Formula; Space group; Functional; Density ρ [g/cm^3]; Formation energy ΔE_cp relative to the most competing phases [meV atom⁻¹]; Cohesive energy of the solid [eV per atom]; DOS(E_F) [per eV per atom]
Ni8Cu3Ga4Sn2Ge2; R-3m, rhombohedral; DFT-r2SCAN; 8.50; 61; 4.13; 0.34